| formula | space group | case | method | migration barrier for interstitial Li, by a learned potential [eV] |
|---|---|---|---|---|
| Ti2Ge3O10 | Cm | ion: Li, by: interstitial, directions: 1 | a learned potential (on structures that it relaxed and DFT didn't) | 0.12 |